Calculated properties

## Mg2Ag3Cd3 in P-6m2, In substituting for Cd, 1 in 9
DFT-PBEsol results
substitutional energy: 0.10 eV

## (100)-oriented Pb4Se3Te surface in Imm2, no. 44, d_slab = 12.4 Å
HISS+SOC results
calculated minimum direct energy gap: 0.835 eV

## (010)-oriented AuSrSbTe3 surface in P2_1/m, no. 11, d_slab = 11.0 Å
DFT-r2SCAN results
VBM depth below vacuum: 4.72 eV

## digallium pentatelluride in I4/m, no. 87
PET-OMat-S (machine-learned potential) results
VRH shear modulus G: 15.97 GPa
E_Hill: 35.34 GPa
elastic constant C11: 33.38 GPa
elastic constant C12: -3.49 GPa
elastic constant C13: 7.66 GPa
elastic constant C33: 53.59 GPa